DFT results

Compound; Space group; Method; Calculated least direct gap [eV]; Calculated band gap with spin-orbit coupling [eV]
strontium iodide; Fm-3m; HSE06; 4.06; 4.02